When interstitial H in amorphous In-Nb oxide (In:Nb = 5:1) (mean over sites) is calculated with HSE06 (relaxed in HSE06) (remark: a learned potential made the glass; probably too shallow; leaves out levels buried in the valence band, so may be too shallow), the filled H KS level vs. CBM, -1 charge state is -2.41 eV.

When H⁺ release from aqueous [Sr(C6H5O2)(H2O)7]⁺ with elimination of H2O to form dissolved [Sr(C6H4O2)(H2O)6] (ligand, in any protonation state: catecholate) is calculated with ωB97M-V/C-PCM//B3LYP-D4 with no outer waters and a literature proton hydration energy (remark: the same calculation in ωB97M-V/SMD missed its lab check), the negative base-10 logarithm of the acid dissociation constant at 25 °C is 9.3.

When dissolved Ga in Ti5Si3 (space group P63/mcm) (rich limits set by the pure elements or spontaneous vacancies, ignoring other compounds) is calculated with optB86b-vdW on r²SCAN geometries (remark: not checked against measurements), the equilibrium interstitial diffusion activation energy Q in the Ti-rich limit, measured from its lowest-energy site is 3.47 eV and the equilibrium interstitial diffusion activation energy Q in the Si-rich limit, measured from its lowest-energy site is 1.90 eV.

We ran RPBE//rev-vdW-DF2 on the surface step Cu(CF3C(O)CC(CF3)O)_ads → Cu_ads + CF3C(O)CC(CF3)O_ads on Al/Cu-terminated θ-CuAl2(101) (remark: an earlier saddle may be higher) and found that its activation energy (Ea) relative to the adsorbed reactant state is 0.19 eV.

When the gas-phase reaction Mo(cyclo[CH2CHCHCHCHCHCH])(CO)2 + Si(OH)(CH3)(OSiH3)2 → MoH(cyclo[CH2CHCHCHCHCHCH])(OSi(CH3)(OSiH3)2)(CO)2 (second reactant: a molecular model of a silanol beside a methyl; surface modeled: a low-k organosilicate) is calculated with ωB97X-D3(BJ), the q_Hirshfeld(Mo) in the first reactant is 0.37 e, the r(H-O) for the reacting bond of reactant 2 is 0.96 angstrom and the Mayer bond order of the second reactant's reacting hydrogen–oxygen bond is 0.93.

We ran PBEsol ΔSCF on r²SCAN+rVV10 geometries on an O atom (in C4H10GaO3; bonded to 2 O) of the adsorbed product of the step O-GaEt2* + O3 → O-GaEt(OOOEt)* (earlier: GaEt3 binds at O-H and loses Et as C2H6) on silanol-terminated SiO2 (α-cristobalite, (101) face) with 4.9 single ≡Si–OH sites per nm² (coverage 0.61 per nm²) (remark: not checked against measurements; the product may have lower forms; less sure, as electrons probably drifted into a level that the hole pulls down) and found that its ΔEB(O 1s) vs. gaseous O3 (O bonded to 2 O) is -7.31 eV.

When a shorted capacitor of wurtzite Al0.86Sc0.14N (0001) between N-ended TaN(111) electrodes (8 cation planes thick, ordered alloy with zigzag chains of the rarer cation, rock-salt TaN strained to fit the film, abrupt single-domain model, planes counted from the interface that the polarization points away from) is calculated with r²SCAN+rVV10 (remark: not checked against measurements; an electrode reconstructed), the out-of-plane polar off-centering of cations relative to anions in cation plane 1 is 0.55 angstrom, the out-of-plane polar off-centering of cations relative to anions in cation plane 2 is 0.55 angstrom, the out-of-plane polar off-centering of cations relative to anions in cation plane 3 is 0.56 angstrom, the out-of-plane polar off-centering of cations relative to anions in cation plane 4 is 0.55 angstrom, the out-of-plane polar off-centering of cations relative to anions in cation plane 5 is 0.55 angstrom and the out-of-plane polar off-centering of cations relative to anions in cation plane 6 is 0.55 angstrom.

When the 12 O atoms (those within 4 Å of the defect) at interstitial H (charge -1; as H on metal; nearest metals Ga at 1.7 Å, Zn at 1.8 Å, Ga at 2.2 Å, Zn at 3.0 Å and Ga at 3.1 Å) in amorphous gallium zinc oxide with an atomic Ga:Zn ratio of 2:1 is calculated with DFT-r2SCAN (remark: not checked against measurements; a learned potential made the glass; usually not the lowest form at this charge; without the cell's charged background, about 0.2 eV higher per unit of positive charge), the average initial-state O 1s BE shift vs. the same atoms in the defect-free cell is -0.24 eV.

When AlI3* → AlI2* + I* on Al/Ni-terminated NiAl(110) with 3.2 preadsorbed CH2CHCH2 per nm² (0.94 nm² cell) is calculated with harmonic transition-state theory on rev-vdW-DF2 (remark: this method missed its lab check on clean surfaces' barriers; the surface itself rearranges; may be too fast, as any rise to the separated fragments isn't counted), the base-10 logarithm of the reaction probability per incident gas molecule at 300 °C, if not blocked by the layer is 0.0.

We ran r²SCAN+rVV10 on the Mo(110)/wz-Al0.67Sc0.33N(0001)/Mo(110) heterostructure under short-circuit conditions (8 cation planes thick, ordered alloy with zigzag chains of the rarer cation, bcc Mo strained to fit the film, abrupt single-domain model, with Pt in place of the metal of the electrode's first plane at its top interface, polarized away from the top interface) (remark: the same calculation in HSE06 missed its lab check; an electrode reconstructed) and found that its n-type Schottky barrier with polarisation pointing away from the interface is 1.89 eV, its electron Schottky barrier height with polarization pointing toward the interface is 1.34 eV, its EF − EV at the interface that the polarisation points away from is 1.27 eV and its hole barrier height for polarization directed toward the interface is 1.82 eV.

We ran r²SCAN+rVV10 on the reaction O(surface) + 2 HBr(g) → 2 Br(surface) + H2O(g) on Br-substituted α-Al2O3(1-102) (initially bare, 6.6 O replaced per nm², 2 Br per replaced O) (1.22 nm² cell) (remark: not checked against measurements; a rebuilt layer, which a real surface needn't reach) and found that its mean reaction energy between zero coverage and this coverage is -0.41 eV and its avg. reaction energy, initial coverage 4.1 nm⁻², final coverage as stated is 0.59 eV.

We ran DFT-PBEsol on the band of the symmetric N-C stretch of CH3 bonded to N (one mode per cell) at the reacting site before the step NMe2* + H* → HNMe2 (earlier: HNMe2 dissociates at a bond to H) on clean Ru(0001) (1.0 nm² cell) and found that its average interatomic distance in the bonds that stretch is 1.457 angstrom.

We ran DFT-HSE06 on a complex of Au at a substitutional site and an interstitial vanadium atom in diamond cubic Si (charge 0, spin 1, about C3v symmetry, nucleus: Si with 3 Si at 2.34 to 2.41 Å, 1 Au at 2.44 Å and 1 V at 2.74 Å, 2.74 Å from the atom with the most spin, mean of 3 alike) (remark: the isotropic part lacks core polarization) and found that its ²⁹Si A-tensor principal component of least magnitude is 27.2 MHz, its median-magnitude eigenvalue of A(²⁹Si) is 30.0 MHz and its largest-magnitude principal value of the ²⁹Si hyperfine tensor is 40.0 MHz.

When an ordered monolayer of the phosphonic acid C12H11O3P (R-PO(OH)2 → RPO3H* + ½ H2, R = biphenyl-4-yl) on clean Rh(111) (4.02 molecules per nm², 2 per cell) is calculated with optB88-vdW on rev-vdW-DF2 geometries (remark: not checked against measurements; noisy by about 0.05 eV), the WF of the uncoated surface is 5.45 eV.

We ran r²SCAN + T-matrix and Boltzmann transport on Er at the In position in c-In2O3 (C2-symmetric In site, charge +2, no free-carrier scattering, 1e20 defects/cm³) (remark: this method missed its lab check on dopants that give free carriers) and found that its mean phonon-defect scattering rate τ⁻¹ at 0.5 THz from the mass perturbation VM alone is 0.0033 ns⁻¹, its mean phonon-defect scattering rate τ⁻¹ at 1 THz from the mass perturbation VM alone is 0.057 ns⁻¹, its mean phonon-defect scattering rate τ⁻¹ at 1.5 THz from the mass perturbation VM alone is 0.34 ns⁻¹, its mean phonon-defect scattering rate τ⁻¹ at 2 THz from the mass perturbation VM alone is 1.5 ns⁻¹, its mean phonon-defect scattering rate τ⁻¹ at 3 THz from the mass perturbation VM alone is 12 ns⁻¹ and its mean phonon-defect scattering rate τ⁻¹ at 4 THz from the mass perturbation VM alone is 17 ns⁻¹.

We ran transition-state theory on r²SCAN+rVV10 on one Ne atom in GeS2 in the amorphous state (remark: not checked against measurements; a learned potential made the glass; uncertain by an order of magnitude or more; a real film may be far more permeable; in some cells the top is approximate, as no saddle converged, or the barrier is only a lower bound for its path) and found that its log10 permeability in mol/(m s Pa) at 25 °C (dilute-gas limit, median of 5 cells) is -16.9, its log10 permeability in mol/(m s Pa) at 200 °C (dilute-gas limit, median of 5 cells) is -15.6 and its log10 permeability in mol/(m s Pa) at 400 °C (dilute-gas limit, median of 5 cells) is -14.8.

We ran r²SCAN+rVV10//rev-vdW-DF2 on solid Ba(C17H29)2(thf) (C17H29 has SMILES CC(C)(C)c1cc(C(C)(C)C)[c-](C(C)(C)C)c1) (molecular crystal, space group P21/c, 4 formula units per primitive cell) (remark: the same calculation in rev-vdW-DF2 missed its lab check on differences between like compounds) and found that its static sublimation energy without vibrational contributions is 182.5 kJ mol⁻¹ and its sublimation enthalpy at 298 K from the static energy with a −2RT correction is 177.5 kJ mol⁻¹.

We ran r²SCAN+rVV10 on the Mo(211) surface carrying 2.1 adsorbed nitrogen atoms per nm², with no termination before adsorption (0.97 nm² cell) (remark: from a provisional projection; its electronic state is in doubt; r2SCAN+rVV10's magnetism here may be an artefact) and found that its pre-modification mean ICOHP of the Mo-Mo back bonds that survive, at surface Mo that becomes bonded to 1 added N is -2.28 eV and its final-state average ICOHP of the unbroken back bonds to Mo of surface Mo atoms having 1 added N neighbours is -1.97 eV.

We ran r²SCAN-D4//ωB97X-D3(BJ) on the product complex for the gas-phase abstraction reaction TiI4 + GeH3 → TiI3 + GeH3I (doublet) (remark: not checked against measurements) and found that its relative enthalpy at 298 K (vs. separated reactants) is -66.8 kJ mol⁻¹.

We ran r²SCAN+rVV10 on a cell of 16 MgO formula units in the NaCl structure with 3 Be substituting for Mg (lowest arrangement found, stress-free, space group Cm, pseudocubic axes a ≤ b ≤ c) (remark: this method missed its lab check) and found that its proportion of the ionic dielectric response along b arising from the soft phonon is 0.17 and its fractional soft-mode contribution to ε_ion along c is 0.17.

We ran PBEsol on rescaled r²SCAN geometries on one carbon atom introduced into the amorphous Ru70Ta30 structure (in one cell, at the most stable site, with nearby atoms Ru 2.05, Ru 2.11, Ru 2.13, Ru 2.16, Ta 2.35, Ru 2.36, Ta 2.49 Å away, without zero-point energy) (remark: not checked against measurements; a learned potential made the glass) and found that its ΔE_sol per atom at the most stable site, referenced to diamond is -0.46 eV.

When the aqueous reaction C2H10O3Si3 (SMILES C[Si]1(C)O[SiH2]O[SiH2]O1) + H3PO4 → Si(CH3)2(OP(O)(OH)2)(OSiH2OSiH2OH) (undissociated molecules at 1 mol/L in pure water, no explicit solvent) is calculated with ωB97M-V/SMD//B3LYP-D4 (remark: checked against only a few measurements), the ΔG at 25 °C is 3.0 kJ mol⁻¹ and the ΔE_elec of reaction is -47.3 kJ mol⁻¹.

When a surface Co atom (bonded to 9 Co, and to W of the adsorbate; level with the adsorbate-free surface's top heavy atom; one of 2 alike) beside the adsorbed product of the step W(CO)5* → W(CO)4* + CO* (earlier: W(CO)6 dissociates at its bond to CO) on clean Co(0001) (coverage 1.19 per nm²) is calculated with RPBE ΔSCF on r²SCAN+rVV10 geometries (remark: its lab check passed, but had no case like this; the product may have lower forms; about the mean of a spin-split line), the ΔEB(Co 2p3/2) relative to the substrate line is -0.05 eV.

When a Ga atom (bonded to 4 O; 3.04 Å from the defect) at an O vacancy (charge +2; the missing O was bonded to 1 In, 2 Ga and 1 Zn; nearest metals Ga at 2.1 Å, Ga at 2.3 Å, In at 2.7 Å, Ga at 3.0 Å and Zn at 3.0 Å) in non-crystalline In–Ga–Zn oxide with [In]:[Ga]:[Zn] = 2:1:1 is calculated with DFT-r2SCAN (remark: not checked against measurements; a learned potential made the glass; includes a lasting rearrangement of the glass; without the cell's charged background, about 0.2 eV higher per unit of positive charge; with the core hole its sign may differ), the initial-state Ga 1s core-level shift (CLS) from the mean Ga binding energy in the defect-free film is 0.04 eV and the initial-state Ga 1s core-level binding energy shift relative to the same atom in the defect-free structure is 0.10 eV.